Calculated properties

With r2SCAN ΔSCF on r2SCAN+rVV10 geometries, we obtain for a C atom (bonded to O and 2 C; one of 2 alike) of intact adsorbed acetylacetone (enol) on dried amorphous SiO2, with strained, exposed Si and 1.4 free OH per nm² (coverage 0.69 per nm²) (remark: not checked against measurements; one small patch, and a learned potential made the glass; the surface is metastable, as it has a lower form; at best metastable, as a reacted form is lower; less sure, as electrons probably drifted into a level that the hole pulls down) a C 1s binding energy shift vs. gas-phase acetylacetone (reference C bonded to O and 2 C, bond lengths to non-H atoms 1.25, 1.43 and 1.50 Å) of 0.96 eV and a final-state (screening) part of the C 1s shift (relative to C bonded to O and 2 C in gaseous Hacac, 1.25, 1.43 and 1.50 Å from its heavy neighbours) of -1.10 eV. With r2SCAN ΔSCF on r2SCAN+rVV10 geometries, we obtain for an S atom (bonded to H and C, and to In of the surface) of intact adsorbed EtSH on bare InP(110) (coverage 0.68 per nm²) (remark: its lab check passed, but had no case like this) an E_B(S 2p3/2) (adsorbate-free surface E_vac = 0, calibrated to one experimental line) of 168.67 eV. With DD-r2SCAN, we obtain for Mn on Si's site in zinc-blende SiGe (F-43m) (an ordered alloy, net spin 4 μB at charge -1 and 5 μB at charge -2) (remark: such values missed their lab check) a free-to-bound emission linewidth at 0 K (electron capture in charge state -1) of 0.08 eV and a photoluminescence linewidth at 0 K for recombination of a valence-band hole with the defect in charge state -2 of 0.07 eV. With r2SCAN+rVV10, we obtain for the reaction OH* + EtOH → OEt* + H2O (EtOH = ethanol) on amorphous HfO2 with 6.7 OH per nm² (1.19 nm² cell) (remark: one patch of a glass that a learned potential made) a d_TS(H–O) of the bond formed in the reaction of 1.24 Å, a d_TS(Hf–O) of the bond formed in the reaction of 2.22 Å, a d_TS(O–H) of the bond cleaved in the reaction of 1.18 Å, a d_TS(Hf–O) of the bond cleaved in the reaction of 2.32 Å, a TS imaginary frequency (lower bound) of 588 cm-1 and a zero-point correction to the TS energy referenced to the separated reactants of -0.06 eV. Calculations on wurtzite GaN with Li on 12.5% of the cation sites and Zr on 25% of the cation sites (stress-free, one quasi-random Ga30Zr12Li6N48 cell) with HSE (remark: not checked against measurements) yield a k_t^2 of 22.8 %. With rev-vdW-DF2, we obtain for the band of the rock of SiH2 bonded to C and Ge (mixed with the rock of CH3 bonded to Si; one mode per cell) at the reacting site after the step SiH3CH3(g) → SiH2CH3* + H* (at the two atoms of one dimer (bare Si and bare Ge)) on clean Si(001)-2×1 (2.4 nm² cell) (remark: the product may have lower forms) an ω_harm of 427 cm-1. Calculations on gaseous WF2(NH2)⁺ (triplet, cation of: amidodifluorotungsten) with ωB97M-V//ωB97X-D3(BJ) (remark: the singlet is spin-contaminated, so the true gap may differ much; a ground state's spin is unsure) yield a S–T gap E_singlet − E_triplet (without ZPVE) of -0.02 eV. With rev-vdW-DF2, we obtain for free-standing 1T-SnS2 monolayer with Zn at the Sn site (remark: a further charge may be stable) a q at E_F = E_VBM + E_g/2 of 0.00 e. With transition-state theory on r2SCAN+rVV10 (no better than guessing on published processes), we obtain for the initial uptake of HfCl4 after the inhibitor (dimethylamino)trimethylsilane (100 Pa; a full layer wherever it stays) on bare Cu(111) versus bare amorphous HfO2 (10 Pa precursor partial pressure) (remark: this method missed its lab check on sticking probabilities; first steps on ideal surfaces, not a film's selectivity; one patch of a glass that a learned potential made; the limits are for a further step that takes 1 s or no time; this approach missed its lab check on selectivity; uptake on bare HfO2 may be too high) a lower limit of log10 of the uptake rate on Cu(111) over that on bare HfO2 (150 °C) of -3.0, a lower limit of log10 of the uptake rate on Cu(111) over that on bare HfO2 (250 °C) of -5.5, a lower limit of log10 of the uptake rate on Cu(111) over that on bare HfO2 (350 °C) of -7.2, a upper limit of log10 of the uptake rate on Cu(111) over that on bare HfO2 (150 °C) of 0.0, a upper limit of log10 of the uptake rate on Cu(111) over that on bare HfO2 (250 °C) of 0.0 and a upper limit of log10 of the uptake rate on Cu(111) over that on bare HfO2 (350 °C) of 0.0. Calculations on the cleavage of cyclo[C(CH2CH3)(SiCl3)CHCHCHCH]* into (EtCp)* and SiCl3* on the Ru/Si-terminated (110) facet of RuSi (structure type CsCl) with harmonic transition-state theory on RPBE//rev-vdW-DF2 (remark: a much lower path may exist) yield a log10 of the backward rate constant in site⁻¹ s⁻¹ at 300 °C and unit coverages of -9.5 and a log10 of the reaction probability per gas-surface collision at 300 °C of -26.2. Calculations on the N_Si defect in β-N4Si3 (P63/m, No. 176) (total spin moment of 0 μB in the +1 charge state and 1 μB in the 0 charge state) with HISS (remark: this method missed its lab check) yield an ε(+/0) − E_v of 1.55 eV and an E_c − ε(+/0) of 5.07 eV. Calculations on cobalt at the (10-12)[1-210] symmetric tilt grain boundary in hcp ruthenium (A = 0.69 nm² per solute) with GGA-PBEsol (remark: only its sign in r2SCAN was checked against measurements) yield a Rice-Wang change in work of separation per solute atom, solute at its most stable site on either fracture surface (negative if embrittling) of 0.39 eV. With HSE, we obtain for the N_O-C_O associate in beta-Ga2O3 (C2/m, No. 12) (energetically preferred configuration in each charge state) (remark: not checked against measurements) an E_f(strained) − E_f(unstrained) for q = -1 at E_F = E_VBM, hydrostatic ΔV/V_0 = -1.5% of 102 meV, an E_f(strained) − E_f(unstrained) for q = -1 at E_F = E_VBM, hydrostatic ΔV/V_0 = +1.5% of -99 meV, a change in defect formation energy at -2% biaxial strain in the (001) plane for charge state -1, with the Fermi level at the VBM of 540 meV, a change in defect formation energy at +2% biaxial strain in the (001) plane for charge state -1, with the Fermi level at the VBM of -576 meV, a formation energy relative to the unstrained crystal at -1% strain under [100] uniaxial stress, charge -1, Fermi energy at the valence band edge of 81 meV and a formation energy relative to the unstrained crystal at +1% strain under [100] uniaxial stress, charge -1, Fermi energy at the valence band edge of -74 meV. With ωB97M-V//ωB97X-D3(BJ), we obtain for the gas-phase protolysis MoH2Cp2 + HCl → MoH2CpCl + CpH a κ_Eckart (highest TS, 100 °C) of 1, a κ_Eckart (highest TS, 200 °C) of 1, a κ_Eckart (highest TS, 300 °C) of 1 and a κ_Eckart (highest TS, 400 °C) of 1. Calculations on the gas-phase reaction Nb(NtBu)(NEt2)3 → Nb(NtBu)(NHEt)(NEt2)2 + C2H4 with PBE0-D3(BJ) (remark: not checked against measurements) yield a ΔH‡_298K for a single step of 263.0 kJ mol⁻¹ and an entropy change from reactants to transition state at 298 K and 1 bar, one step of -6 J/(mol K). With B2GP-PLYP-D3(BJ)//ωB97X-D3(BJ), we obtain for the gas-phase dissociative electron attachment e⁻ + BBr3(PMe3) → BBr3⁻ + PMe3 (remark: not checked against measurements) a thermodynamic threshold (T = 0 K) of 0.77 eV.